First-principles data

Crystal	Symmetry	System	Functional	Zero-phonon line for electron capture in charge state 0 [eV]
tungstic oxide	P2<sub>1</sub>/c	arsenic dopant on a tungsten site (As<sub>W</sub>)	r²SCAN with HSE06 band edges	1.93